Calculated properties

compound, symmetry, case, theory, remark, result
hexagonal Ti₂PtNiAl₂, P-6m2, "neutral Al-on-Pt antisite defect (Al_Pt), supercell size: 36 atoms", r2SCAN+SOC, -, density of states within about 0.4 eV of the Fermi level 0.726 states/eV per atom
tetragonal Au₂In₃Sn, P-4m2, "neutral In vacancy defect (Vac_In) (site 1 of 3), supercell size: 24 atoms", r2SCAN+rVV10, -, density of states within about 0.4 eV of the Fermi level 0.327 states/eV per atom
ThCr2Si2-type BaRh₂As₂, -, -, r2SCAN+rVV10, -, density of states within about 0.4 eV of the Fermi level 0.665 states/eV per atom
monoclinic Sr₂Pd₃, C2/c, -, HSE, -, density of states within about 0.4 eV of the Fermi level 0.216 states/eV per atom
orthorhombic TaNb₂WS₈, Imm2, "neutral S vacancy defect (Vac_S) (site 1 of 4), supercell size: 24 atoms", r2SCAN+D3(BJ), "doubtful: the cells may differ in a second way, such as a distortion that only some of them made, so their differences needn't come from the stated change", density of states within about 0.4 eV of the Fermi level 0.481 states/eV per atom
cubic Ba₂NiSbO₆, Fm-3m, "Si-on-Sb substitution (Si_Sb), site fraction 1/4", r2SCAN+SOC, -, density of states within about 0.4 eV of the Fermi level 0.289 states/eV per atom
triclinic Zr₂Mo₂C₃, P-1, -, optPBE-vdW, -, density of states within about 0.4 eV of the Fermi level 0.462 states/eV per atom
LaCoC, P21/c, -, r²SCAN, -, density of states within about 0.4 eV of the Fermi level 0.466 states/eV per atom
Pd5Al3, Pbam, "Sn substituting for Pd (next to 6 Al and 7 Pd), 1 in 20", r2SCAN+SOC, -, density of states within about 0.4 eV of the Fermi level 0.326 states/eV per atom
orthorhombic EuCa₂Pb₄, Immm, -, r²SCAN, -, density of states within about 0.4 eV of the Fermi level 0.801 states/eV per atom; spin polarisation near the Fermi level 46.18 %; largest spin moment on one atom 7.010 μB
monoclinic CaIrO₄, P2₁/c, "Pt-on-Ir substitution (Pt_Ir), site fraction 1/4", r²SCAN, -, density of states within about 0.4 eV of the Fermi level 0.430 states/eV per atom; spin polarisation near the Fermi level 44.86 %; net spin moment of the cell 3.001 μB; largest spin moment on one atom 0.955 μB
monoclinic Y₄SbBi₃, P2/c, "neutral Sb vacancy defect (Vac_Sb), supercell size: 32 atoms", r2SCAN+D3(BJ)-ATM, "doubtful: the average over energy may be far from the value at the Fermi level itself, and can even change the other way", density of states within about 0.4 eV of the Fermi level 0.203 states/eV per atom
hexagonal BaFe₂Al₉, P6/mmm, "neutral Al vacancy defect (Vac_Al) (2-fold site), supercell size: 24 atoms", r²SCAN, -, density of states within about 0.4 eV of the Fermi level 0.406 states/eV per atom; spin polarisation near the Fermi level -43.11 %; net spin moment of the cell 5.943 μB; largest spin moment on one atom 1.784 μB
Ag7AuAlGeSb, Cm, -, SOGGA11, -, density of states within about 0.4 eV of the Fermi level 0.330 states/eV per atom
C15 TiCo₂, -, "Sb-on-Co substitution (Sb_Co), site fraction 1/16", GGA-PBEsol, -, density of states within about 0.4 eV of the Fermi level 1.379 states/eV per atom
orthorhombic Zr₃SiO, Cmcm, "Pb-on-Zr substitution (Pb_Zr) (site 2 of 2), 16.7% Pb doping", r2SCAN+rVV10, -, density of states within about 0.4 eV of the Fermi level 0.499 states/eV per atom
monoclinic La₃InO₃, C2/m, -, HSE, doubtful, density of states within about 0.4 eV of the Fermi level 0.164 states/eV per atom
orthorhombic Ca₂AgC, Cmcm, -, vdW-DF3-opt2, -, density of states within about 0.4 eV of the Fermi level 0.683 states/eV per atom
D03 Fe₃Ge, -, "Ta-on-Fe substitution (Ta_Fe) (next to 4 Fe and 4 Ge), site fraction 1/24", r²SCAN, -, density of states within about 0.4 eV of the Fermi level 0.690 states/eV per atom; spin polarisation near the Fermi level -46.58 %; net spin moment of the cell 54.22 μB; largest spin moment on one atom 2.817 μB
infinite-layer SrCuO₂, -, "Ti-on-Cu substitution (Ti_Cu), site fraction 1/8", r²SCAN, -, density of states within about 0.4 eV of the Fermi level 0.108 states/eV per atom; spin polarisation near the Fermi level -27.39 %; net spin moment of the cell 1.361 μB; largest spin moment on one atom 0.440 μB
trigonal Ba₃ZrCr₂O₉, P-3m1, "neutral H interstitial defect (Hᵢ), supercell size: 30 atoms", r²SCAN, -, density of states within about 0.4 eV of the Fermi level 0.304 states/eV per atom; spin polarisation near the Fermi level 99.98 %; net spin moment of the cell 9 μB; largest spin moment on one atom 2.099 μB
hexagonal ScCu₃Ga₂, P6₃/mmc, "neutral native Ga interstitial (Gaᵢ), supercell size: 36 atoms", r2SCAN+SOC, -, density of states within about 0.4 eV of the Fermi level 0.311 states/eV per atom
Sc3Cu2Ga9, Immm, -, optB88-vdW, -, density of states within about 0.4 eV of the Fermi level 0.358 states/eV per atom
TiNiCuZn, F-43m, "Zr substituting for Ti, 1 in 8", GGA-PBEsol, -, density of states within about 0.4 eV of the Fermi level 0.702 states/eV per atom
monoclinic Ta₂W₃S₅Se₅, Cm, "neutral S vacancy defect (Vac_S) (site 2 of 5), supercell size: 30 atoms", HLE17, -, density of states within about 0.4 eV of the Fermi level 0.356 states/eV per atom
tetragonal PdCuAl₂, P4/mmm, "neutral Al vacancy defect (Vac_Al), supercell size: 32 atoms", HSE, -, density of states within about 0.4 eV of the Fermi level 0.210 states/eV per atom
monoclinic ordered HfSe₁.₅Te₀.₅, C2/m, "neutral Se vacancy defect (Vac_Se) (site 1 of 3), supercell size: 24 atoms", rVV10, -, density of states within about 0.4 eV of the Fermi level 0.375 states/eV per atom
cubic HfTaIr₆, Fm-3m, -, r²SCAN, -, density of states within about 0.4 eV of the Fermi level 0.498 states/eV per atom; shear modulus (Hill average) 199.9 GPa; Young's modulus (Hill average) 498.5 GPa; energy of mixing from TaIr3 and HfIr3 in the Pm-3m structure -12.80 meV/atom; Poisson's ratio (Hill average) 0.247; longitudinal speed of sound in a polycrystal 5.346 km/s
AlB3N3As, Pm, "O substituting for N (site 3 of 3), 1 in 12", vdW-DF-cx, -, density of states within about 0.4 eV of the Fermi level 0.194 states/eV per atom
Cr3Si-type Mo₃Sn, -, "Pt-on-Mo substitution (Pt_Mo), site fraction 1/24", vdW-DF2, -, density of states within about 0.4 eV of the Fermi level 0.738 states/eV per atom
hexagonal BaTiBi₃, P6₃/mmc, "Sr-on-Ba substitution (Sr_Ba), site fraction 1/6", r2SCAN+rVV10, -, density of states within about 0.4 eV of the Fermi level 0.585 states/eV per atom
orthorhombic ordered Ta₀.₁₂₅Nb₀.₈₇₅P, Cmm2, -, HSE, -, density of states within about 0.4 eV of the Fermi level 0.126 states/eV per atom; shear modulus (Hill average) 122.1 GPa; Young's modulus (Hill average) 307.1 GPa; Poisson's ratio (Hill average) 0.257